Computed values

* CdCN2 (space group R-3m): r2SCAN theoretical density 4.80 g cm⁻³, energy above the convex hull of competing phases -12 meV/atom, crystal binding energy relative to isolated atoms 4.58 eV per atom
* Na₁₅W₄O₂₀ (space group P-1, triclinic): r2SCAN+U (remark: the magnetic order is undecided) magnetic moment per atom 0.03 μB per atom
* Ag₂AuGe (space group Pmmn, orthorhombic): r2SCAN modulus of rigidity (G) 16 GPa, Young's modulus 47 GPa
* Cs₂Mg₂RhSb₃O₁₂ (space group P-4, tetragonal): r2SCAN bulk modulus K 73 GPa
* Ca5YWO5NF6 (space group P1): HSE06 calculated Eg^dir 4.68 eV, bandgap calculated with spin–orbit coupling (SOC) 4.61 eV
* (010)-oriented Y₂(CN₂)₃ surface (space group C2/m, monoclinic): r2SCAN surface energy σ 0.64 J m⁻²
* LiCuO₂ (space group P-1, triclinic): r2SCAN+U+rVV10 magnetic moment per atom 0.00 μB per atom
* Cd₅Be₂O₇ (space group Cc, monoclinic): r2SCAN bulk modulus K 128 GPa
* Bi₃CuO₆ (space group P2/c, monoclinic): r2SCAN+U volume 15.3 A^3/atom
* BaCoIrAs₂ (space group P4/nmm, tetragonal), neutral Ba vacancy (VBa): r2SCAN change in total cell magnetization due to one vacancy 0.70 Bohr magnetons
* (110)-oriented Y₃FeO₆ surface (space group Cmc2₁, orthorhombic): r2SCAN surface energy σ 1.11 J m⁻²
* ordered Li₄Sr₁.₅Ca₁.₅Si₂N₆ (space group P1, triclinic): r2SCAN calculated band-gap energy 3.13 eV